Calculated properties

At the LAK on r²SCAN geometries level, an O atom (bonded to 2 In and 1 Ga at 1.81 to 2.09 Å) in a-InGaZnO (In:Ga:Zn = 2:2:1) (defect-free, quenched sample 2) (remark: such values missed their lab check; a learned potential made the glass) shows a ¹⁷O QCC (C_Q) of 4.83 MHz.
According to HSE06 on r²SCAN geometries, an O atom (bonded to 2 Ga and 2 Zn; 3.95 Å from the defect) at an O vacancy (charge 0; the missing O was bonded to 2 In and 2 Ga; nearest metals In at 1.9 Å, Ga at 2.2 Å, In at 2.3 Å, Ga at 2.4 Å and In at 2.9 Å) in amorphous In-Ga-Zn oxide (In:Ga:Zn = 3:2:1) (remark: such values missed their lab check; a learned potential made the glass) has a ¹⁷O QCC (C_Q) of 2.15 MHz.
According to LAK on r²SCAN geometries, an O atom (bonded to 1 In and 2 Zn; to 2 In and 2 Zn without the defect; 3.45 Å from the defect) at an O vacancy (charge +2; the missing O was bonded to 4 In; nearest metals In at 2.3 Å, In at 2.3 Å, In at 2.3 Å, In at 2.5 Å and In at 3.3 Å) in amorphous In-Zn oxide (In:Zn = 1:1) (remark: such values missed their lab check; a learned potential made the glass; the structure isn't a minimum in HSE06; includes a lasting rearrangement of the glass) has a ¹⁷O QCC (C_Q) of 3.79 MHz.
At the r²SCAN with semicore states level, an O atom (bonded to 1 In, 1 Ga and 1 Zn at 1.81 to 2.04 Å) in a-InGaZnO (In:Ga:Zn = 1:3:2) (defect-free, quenched sample 1) (remark: such values missed their lab check; a learned potential made the glass) shows a ¹⁷O QCC (C_Q) of 4.48 MHz.
At the LAK on r²SCAN geometries level, an O atom (bonded to 1 Ga and 3 Zn; 3.41 Å from the defect) at an O vacancy (charge 0; the missing O was bonded to 2 Ga and 1 Zn; nearest metals Ga at 1.4 Å, Ga at 1.6 Å, Zn at 2.2 Å, Ga at 3.3 Å and In at 3.3 Å) in low-density non-crystalline InGaZnO₄ (mass density 5.24 g/cm³) (remark: such values missed their lab check; a learned potential made the glass) shows a ¹⁷O QCC (C_Q) of 2.07 MHz.
At the DFT-r2SCAN level, an O atom (of a hydroxyl; neighbours In at 2.13 Å (which has 5 O), In at 2.25 Å (6 O), In at 2.53 Å (6 O); H at 0.978 Å; 0.98 Å from the defect) at interstitial H (charge +1; as a hydroxyl; nearest metals In at 2.4 Å, In at 2.6 Å, In at 2.7 Å, Zn at 2.7 Å and In at 3.1 Å) in a-InGaZnO (In:Ga:Zn = 4:1:1) (remark: such values missed their lab check; a learned potential made the glass) shows a ¹⁷O QCC (C_Q) of -5.07 MHz and an electric-field-gradient (EFG) asymmetry η of 0.35.
At the LAK on r²SCAN geometries level, an O atom (bonded to 1 In, 1 Ga and 1 Zn; 3.10 Å from the defect) at an O vacancy (charge 0; the missing O was bonded to 1 Ga and 2 Zn; nearest metals Ga at 1.5 Å, Zn at 1.6 Å, Zn at 1.7 Å, Zn at 3.2 Å and Ga at 3.3 Å) in a-InGaZnO (In:Ga:Zn = 1:1:2) (remark: such values missed their lab check; a learned potential made the glass) shows a ¹⁷O QCC (C_Q) of 4.48 MHz.
According to LAK on r²SCAN geometries, an O atom (bonded to 1 In and 3 Zn; 2.85 Å from the defect) at an O vacancy holding one H (charge -1; as H on metal; the missing O was bonded to 2 In and 1 Ga; nearest metals Ga at 1.5 Å, In at 1.7 Å, In at 2.3 Å, Ga at 3.8 Å and In at 3.9 Å) in a-InGaZnO (In:Ga:Zn = 2:1:1) (remark: such values missed their lab check; a learned potential made the glass; metals trap two of the electrons, and in HSE06 such forms are almost never as stable as charge +1) has a ¹⁷O QCC (C_Q) of 3.51 MHz.
At the DFT-r2SCAN level, an O atom (bonded to 4 Zn; 3.20 Å from the defect) at an O vacancy (charge 0; the missing O was bonded to 1 In and 3 Zn; nearest metals Zn at 1.6 Å, Zn at 1.8 Å, In at 1.9 Å, Zn at 3.1 Å and Zn at 3.2 Å) in amorphous In-Zn oxide (In:Zn = 1:3) (remark: such values missed their lab check; a learned potential made the glass; it may ionize in a larger cell) shows a ¹⁷O QCC (C_Q) of -4.12 MHz and an electric-field-gradient (EFG) asymmetry η of 0.85.
At the HSE06 on r²SCAN geometries level, an O atom (bonded to 1 In and 3 Zn; 3.43 Å from the defect) at interstitial H (charge +1; as a hydroxyl; nearest metals Zn at 2.4 Å, Zn at 2.5 Å, In at 2.5 Å, Zn at 2.5 Å and Ga at 2.6 Å) in a-InGaZnO (In:Ga:Zn = 5:1:6) (remark: such values missed their lab check; a learned potential made the glass) shows a ¹⁷O QCC (C_Q) of 1.87 MHz.
At the DFT-r2SCAN level, an O atom (bonded to 2 Ga and 1 Zn; 3.90 Å from the defect) at an O vacancy holding one H (charge -1; as H on metal; the missing O was bonded to 3 Ga; nearest metals Ga at 1.6 Å, Ga at 1.8 Å, Ga at 2.1 Å, Ga at 3.4 Å and Ga at 3.4 Å) in a-GaZnO (Ga:Zn = 5:1) (remark: such values missed their lab check; a learned potential made the glass; metals trap two of the electrons, and in HSE06 such forms are almost never as stable as charge +1; the sign means little, as η is near 1) shows a ¹⁷O QCC (C_Q) of 5.51 MHz and an electric-field-gradient (EFG) asymmetry η of 0.95.
At the LAK on r²SCAN geometries level, an O atom (bonded to 4 In; 3.78 Å from the defect) at interstitial H (charge -1; as a hydroxyl; nearest metals Zn at 2.5 Å, In at 2.6 Å, In at 2.8 Å, In at 2.9 Å and In at 2.9 Å) in a-InZnO (In:Zn = 5:1) (remark: such values missed their lab check; a learned potential made the glass; it may ionize in a larger cell; metals trap two of the electrons, and in HSE06 such forms are almost never as stable as charge +1; includes a lasting rearrangement of the glass) shows a ¹⁷O QCC (C_Q) of 2.80 MHz.